DFT results

At the r2SCAN on r2SCAN+rVV10 geometries level, intact adsorbed MeSH on clean NiSi(010) (Pnma setting, b the shortest axis) (at a coverage of 0.89/nm²) (remark: the thin slab distorts; the surface is metastable, as it has a lower form; at best metastable, as a reacted form is lower) shows a work function after adsorption of 3.95 eV.

At the CCSD(T)//PBE0-D3(BJ) level, the gas-phase reaction MnI → Mn + I shows a bond dissociation enthalpy at 298 K of 209.5 kJ/mol.

According to HSE06 on r2SCAN+rVV10 geometries, the 180° domain wall on (31-40) in wurtzite SiC (an IDB* with a kink every 3½ cells, whose step moves those kinks) (remark: not checked against measurements) has a domain wall energy density of 534.3 mJ/m² and an activation energy per unit area for moving the entire domain wall one step of 286.4 mJ/m².

According to r2SCAN-D4//PBE0-D3(BJ), the gas-phase reaction Sb(OiPr)3 → Sb(OH)(OiPr)2 + propene (remark: not checked against measurements) has a heat of reaction at 298 K (ΔH, negative if exothermic) of 61.2 kJ/mol.

According to r2SCAN+rVV10, the reaction Si-N + H2 → Si-H + H-N of one molecule with one Si-N bond in amorphous SiOCN (hydrogen content 11 at.%, cell composition Si40O40N18C10H14) (at one 1.71 Å bond picked as typical, with the attacked Si bonded to 1 O and 3 N, and the leaving N to 3 Si at angles of 117° and 135° to the bond, at the transition state) (remark: the glass is a bond-switching model; the attacked bond doesn't fully break; a higher saddle may lie on the way) has a QTAIM charge of the attacked Si center of 3.12 e, a QTAIM charge of the leaving N atom of -2.15 e, a Bader charge on the attacking H atom of the molecule of -0.60 e and an AIM charge on the hydrogen atom being transferred of 0.40 e.

At the rev-vdW-DF2 level, the reaction CH3NCH(a) → CH3NC(a) + H(a) on Al-terminated γ-TiAl(110) shows a carbon-hydrogen distance in the activated complex (bond being broken) of 1.59 Å, a TS imaginary mode frequency with a frozen slab (absolute value) of 811 cm-1, a net Bader charge of the adsorbate at the transition state of -2.28 e and a ZPE difference between transition state and initial state of -0.12 eV.

According to r2SCAN+rVV10, the reaction Si-Si + NH3 → Si-NH2 + H-Si of one molecule with one Si-Si bond in amorphous SiOₓ with x = 1.5 (modelled as Si44O66) (at one 2.29 Å bond picked as typical, with the attacked Si bonded to 2 O and 2 Si, and the leaving Si to 1 O and 3 Si at angles of 101°, 104° and 110° to the bond) (remark: this method missed its lab check on reaction energies; the glass is a bond-switching model) has a reaction Gibbs energy at 25 °C and 1 bar partial pressure of each gas of 1.10 eV, a reaction Gibbs energy at 400 °C and 1 bar partial pressure of each gas of 1.74 eV and a reaction Gibbs energy at 900 °C and 1 bar partial pressure of each gas of 2.55 eV.

At the rev-vdW-DF2 level, SiHN(C(CH3)(NCH(CH3)2))(CH(CH3)2)* → iPr-amd* + SiH* on Co(0001) (iPr-amd: N,N'-diisopropylacetamidinate) (remark: not checked against measurements) shows a reaction energy with each species adsorbed separately of -0.09 eV.

At the transition-state theory on ωB97M-V//r2SCAN+rVV10 level, bis(acetylacetonato)dicarbonylruthenium adsorbed on β-Si3N4(0001) with 6.0 OH and 6.0 NH per nm² (1.50 nm² cell) (remark: not checked against measurements; the slab has a lower form) shows an Arrhenius E_des for intact molecular desorption at 250 °C of 0.87 eV, a log10 of the rate constant for non-dissociative desorption in s⁻¹ at 150 °C of 9.2, a log10 of the rate constant for non-dissociative desorption in s⁻¹ at 250 °C of 11.2 and a log10 of the rate constant for non-dissociative desorption in s⁻¹ at 350 °C of 12.6.

At the r2SCAN+rVV10 level, the etch step (*Si)2(*SiH)SiF + HF(g) + HF(g) → (*Si)(*SiH)SiF2 + *SiH + HF(g) (HF breaking the Si-Si back bond, with a second HF as the proton's relay) on Si(100)-(2×1), with one H on each dimer atom (1.18 nm² cell) shows a length of the Si–F bond formed in the reaction, in the product geometry of 1.60 Å and a length of the Si–H bond formed in the reaction, in the product geometry of 1.49 Å.

At the r2SCAN+rVV10 level, Gd-substituted polar orthorhombic ZrO2 with Gd on 12.5% of cation sites and 3.12% of the O sites vacant to compensate it (coherently strained (111) film, +2% biaxial, disorder represented by one Zr28Gd4O62 quasirandom cell, single ferroelectric domain, 1-axis long, 3-axis parallel to the fluorite-referenced polarization) (remark: not checked against measurements; the polar phase is strongly distorted; a more distorted form of the stress-free polar phase is lower) shows a stress-form piezoelectric constant (e31) of -0.30 C/m², a stress-form piezoelectric constant (e32) of -1.59 C/m², a stress-form piezoelectric constant (e15) of 0.04 C/m² and a stress-form piezoelectric constant (e24) of 0.99 C/m².

At the optB88-vdW//rev-vdW-DF2 level, SiCl2(CH3)2(ads) → SiCl(CH3)2(ads) + Cl(ads) on the W(110) surface (remark: the same calculation in rev-vdW-DF2 missed its lab check) shows an activation energy from the adsorbed reactant of 0.48 eV and an apparent activation energy relative to the gas-phase reactant of -0.26 eV.

At the LAK on r2SCAN geometries level, an O atom (of a hydroxyl; neighbours Ga at 1.92 Å (which has 5 O), Zn at 2.07 Å (5 O); H at 0.971 Å; 0.97 Å from the defect) at interstitial H (charge -1; as a hydroxyl; nearest metals Ga at 2.4 Å, Zn at 2.5 Å, Zn at 2.5 Å, In at 2.6 Å and Ga at 2.8 Å) in amorphous In-Ga-Zn oxide (In:Ga:Zn = 1:2:1) (remark: such values missed their lab check; a learned potential made the glass; metals trap two of the electrons, and in HSE06 such forms are almost never as stable as charge +1; the sign means little, as η is near 1) shows a ¹⁷O quadrupolar coupling constant C_Q of 6.85 MHz and an EFG asymmetry parameter η of 0.91.

According to r2SCAN+rVV10, the reaction O-H* + Hf(NEtMe)4 → O-Hf(NEtMe)3* + HNEtMe (first ligand exchange) on amorphous SiO2 with 4.1 OH per nm² (1.45 nm² cell) (remark: one patch of a glass that a learned potential made) has a zero-point vibrational energy (ZPVE) correction to the barrier height, measured from the adsorbed state of -0.06 eV, a zero-point energy correction to the transition-state energy relative to the separated reactants of -0.03 eV, a zero-point vibrational contribution to ΔE_ads in the pre-reaction state of 0.03 eV and a zero-point vibrational energy (ZPVE) correction to the reaction energy between separated reactants and separated products of 0.05 eV.

According to r2SCAN+rVV10, monoclinic HfO2, space group P21/c, doped with calcium (3.12% of cation sites) and containing 1.56% compensating oxygen vacancies (epitaxially strained to the (001) plane of the polar phase at +2% biaxial strain, in its own lowest-energy orientation, single Hf31CaO63 SQS) has an average AIM (Bader) charge of Ca of 1.57 e, an average AIM (Bader) charge of Hf of 2.72 e and an average AIM (Bader) charge of O of -1.36 e.

According to r2SCAN, V_O defect in the interface region of a-ZrO2 on a-SiO2 (a-ZrO2 side, 0.3 Å from interface 1, local coordination 1 Si + 1 Zr) (remark: one site in one model; a metastable level in HSE06; the same calculation in HSE06 missed its lab check) has a defect level (+1/0) above EV of a-ZrO2 of 1.79 eV.

According to r2SCAN, an O atom (neighbours Zn at 1.95 Å (which has 4 O), Zn at 1.99 Å (5 O), In at 2.04 Å (5 O); 4.35 Å from the defect) at an O vacancy (charge +1; the missing O was bonded to 3 In and 1 Ga; nearest metals Ga at 2.2 Å, In at 2.3 Å, In at 2.4 Å, In at 2.8 Å and In at 3.0 Å) in amorphous InGaZnO4 of low density (5.53 g/cm³) (remark: not checked against measurements; a learned potential made the glass; this form is never the stable one in HSE06) has a contact hyperfine parameter for O-17 of -32.0 MHz, a ¹⁷O hyperfine coupling Axx (smallest-magnitude principal value) of -14.4 MHz, a principal ¹⁷O hyperfine coupling constant of intermediate magnitude of -15.7 MHz and a largest-magnitude principal value of the ¹⁷O hyperfine tensor of -65.8 MHz.

At the RPBE//rev-vdW-DF2 level, CH2OH(ads) → CHOH(ads) + H(ads) on the Mo(321) surface (remark: not checked against measurements) shows a reaction energy with each species adsorbed separately of 0.07 eV.

According to r2SCAN+rVV10, polar orthorhombic (Pca21) HfO2 with Si on 6.25% of the cation sites ((001) film at -1% biaxial strain, one quasi-random Hf30Si2O64 cell, lowest unconstrained path found for polarization reversal in 32 formula units) has a volume per cation site (TS) of 32.61 Å3 and a theoretical band gap Eg (at the transition state) of 4.99 eV.

According to ωB97X-D3(BJ), gaseous IF⁻ (doublet, anion of: iodine monofluoride) has a zero-point energy of 0.018 eV and a harmonic vibrational frequency of 286 cm-1.

At the PBEsol level, an interstitial Cu atom in cubic diamond (C) (q = +1) (remark: from a small supercell, whose images affect the defect strongly) shows a Cu–C distance to the 4 nearest C neighbors of 1.73 Å and a 5th to 10th shortest Cu–C interatomic distance of 1.91 Å.

According to r2SCAN, hcp Ru(10-11) under a thin melt-quenched TiN layer (layer of 44 atoms per nm², mean of 2 samples, cut with its top layer 0.34 Å above the next, 105 Å² surface cell) (remark: a learned potential made the layer) has an average interfacial Ru-N bond length (added atoms to substrate) of 2.13 Å and an average interfacial Ru-Ti bond length (added atoms to substrate) of 2.90 Å.

According to r2SCAN+rVV10, HF/fluorinated In2O3(111) (bixbyite, 1.1 HF per nm² adsorbed on a surface with 3.4 bridging F per nm²) (1.78 nm² surface cell) (remark: a rebuilt layer, which a real surface needn't reach) has an average Bader charge on added H atoms coordinated to 1 O of 0.62 e and a mean length of the H-O bonds formed by added H with O coordination number 1 of 0.980 Å.

At the RPBE//rev-vdW-DF2 level, the reaction H2* → 2 H* on Al-terminated θ-CuAl2(001) precovered with 2.7 (Cp) per nm² (1.83 nm² cell) shows an activation energy from the adsorbed reactant of 1.37 eV, an ETS − E(separately adsorbed products) of 1.17 eV and an apparent activation energy relative to the gas-phase reactant of 1.42 eV.

According to CCSD(T)//PBE0-D3(BJ), the gas-phase reaction Si(NMe2)3(NEt2) → Si(NHEt)(NMe2)3 + C2H4 (remark: not checked against measurements) has a ΔH‡ (298 K), one step of 283.5 kJ/mol.

At the r2SCAN level, B substituting for Si at the coincidence interface of Si-terminated CoSi2(111) with N-terminated WC-type TaN(0001) (one solute atom per 0.86 nm², matched at 7:12 surface cells, rotated by 10.9°, TaN strained by -2.2% and -2.2%) (remark: this method missed its lab check; an idealized interface, with no sites tried inside the TaN; a lower structure may exist; the clean interface may be only metastable; the conductor would break within itself first; the fracture surfaces are metastable) shows a Rice-Wang strengthening energy per solute atom (positive = strengthening, negative = embrittling), solute remaining on the TaN surface of -1.14 eV and a change in work of separation per unit area, solute on the TaN fracture surface of -0.21 J/m².

According to r2SCAN with HSE06 band edges, an interstitial Al atom in B-Nb2O5 in C2/c (atoms exchanged with reservoirs of the pure elements) (remark: a lower state may be missing; not checked against measurements) has a formation energy with the Fermi level at midgap of -6.91 eV and a q minimizing the formation energy E_f(q) at EF = Eg/2 above the VBM of 3 e.

According to LDA, La-doped wurtzite GaN with La on 33.3% of cation sites ((0001) film, εxx = εyy = +3%, single SQS cell (Ga32La16N48), single ferroelectric domain) (remark: not checked against measurements) has a stress-form piezoelectric constant (e33) of 1.31 C/m², a stress-form piezoelectric constant (e31) of -0.81 C/m², a stress-form piezoelectric constant (e15) of -0.52 C/m² and a clamped-film piezoelectric coefficient e31,f of -1.43 C/m².

At the r2SCAN+rVV10 in VASP level, an isolated Ir adatom on the bare InP(110) surface (remark: this method missed its lab check on barriers; the adatom is metastable, as it's lower once it enters or rearranges the surface; it may sink or react before it hops; a lower route may have been missed; it lies within the top layers, so is no ordinary adatom) shows a hopping barrier along the easiest diffusion direction of 1.707 eV.

At the rev-vdW-DF2 level, F adatom layer on TiN(100) terminated by both N and Ti atoms (surface cell area 1.07 nm²) (remark: not checked against measurements; the surface itself rearranges) shows an E_f per adsorbate at 14.9 nm⁻² (average, referenced to F2(g)) of -3.50 eV.

According to PBE0-D3(BJ)//ωB97X-D3(BJ), gaseous SnCl3(NHtBu) (name: (tert-butylamido)trichlorotin) (remark: not checked against measurements; the ion is at best metastable) has an adiabatic IE of 8.46 eV.

At the HSE06-D3(BJ)//r2SCAN+rVV10 level, the reaction Al* + 3 F* + 3 H2(g) → Al vacancy + AlH3(g) + 3 HF(g) at a top Al atom (originally bonded to 3 F and 3 O) on α-Al2O3(0001) slab with a fluorinated surface holding 10.2 F per nm² (rebuilt surface, 1.37 nm² simulation cell) (remark: r2SCAN+rVV10 missed its lab check on which materials etch; the starting site has a lower form; the surface has many rebuilt forms, and lower ones may exist) shows an overall reaction energy per removed atom of 9.35 eV.